- TaNbMo8 (Cmmm): DFT (LDA) N(E) within ~0.2 eV of E_F 0.504 states/eV per atom
- LuCuIn₃ (I4mm, tetragonal): DFT-PBEsol N(E) within ~0.2 eV of E_F 0.251 states/eV per atom, shear modulus (VRH average) 32.07 GPa, Hill-averaged Young's modulus 83.72 GPa, elastic stiffness coefficient c11 113.4 GPa, elastic stiffness coefficient c12 58.14 GPa, elastic stiffness coefficient c13 43.87 GPa
- LaNi₂Si (Pmmn, orthorhombic): r2SCAN+rVV10 N(E) within ~0.2 eV of E_F 0.859 states/eV per atom
- TaNb₃SbN₃ (Cm, monoclinic): DFT-r2SCAN N(E) within ~0.2 eV of E_F 0.256 states/eV per atom
- Y₂CuAgC (P4/mmm, tetragonal): DFT-HSE06 N(E) within ~0.2 eV of E_F 0.589 states/eV per atom, shear modulus (VRH average) 39.76 GPa, Hill-averaged Young's modulus 104.2 GPa, elastic stiffness coefficient c11 185.4 GPa, elastic stiffness coefficient c12 41.46 GPa, elastic stiffness coefficient c13 47.15 GPa
- Ca₂Cu₃Ga (Cm, monoclinic): DFT-r2SCAN N(E) within ~0.2 eV of E_F 0.525 states/eV per atom, unscreened plasma energy averaged over polarisation directions 3.728 eV, mean ρ_0 × λ over crystal directions 16.06 10⁻¹⁶ Ω m²
- InScCu2O2Te2 (P4mm): DFT-PBEsol N(E) within ~0.2 eV of E_F 0.243 states/eV per atom
- Ga3AlN3As (P3m1): WC N(E) within ~0.2 eV of E_F 0.150 states/eV per atom
- ZnMgPtSb (F4̄3m, cubic), fixed LiMgPtSb cell: DFT-r2SCAN N(E) within ~0.2 eV of E_F 0.444 states/eV per atom, mean carrier speed at the Fermi energy 7.775 10⁵ m/s
- Ba₂ZnIn₃ (Cm, monoclinic): PBEsol+D3(BJ) N(E) within ~0.2 eV of E_F 0.523 states/eV per atom
- MnPt2 (Immm), on the lattice of VPt2: r2SCAN+rVV10 N(E) within ~0.2 eV of E_F 0.914 states/eV per atom, mean carrier speed at the Fermi energy 3.924 10⁵ m/s, DOS spin polarization near E_F 34.09 %, largest on-site spin moment 3.937 μB
- SnGe (Pmna, orthorhombic), +2% strain along [010], no Poisson relaxation: r2SCAN+D3(BJ) N(E) within ~0.2 eV of E_F 0.074 states/eV per atom, ΔE vs. the undeformed cell 3.618 meV atom⁻¹, σ (uniaxial, tension positive) 1.960 GPa
- YPt₅Te (P4/mmm, tetragonal): DFT-HSE06 N(E) within ~0.2 eV of E_F 0.342 states/eV per atom
- CrAg8 (I4/mmm): MN15-L N(E) within ~0.2 eV of E_F 0.260 states/eV per atom, DOS spin polarization near E_F -8.35 %, largest on-site spin moment 4.226 μB
- TaVSi2P2 (P4mm), on the lattice of TaVSi2As2: DFT-PBEsol N(E) within ~0.2 eV of E_F 0.300 states/eV per atom
- AlZrIn₆ (P4/mmm, tetragonal): optB88-vdW N(E) within ~0.2 eV of E_F 0.389 states/eV per atom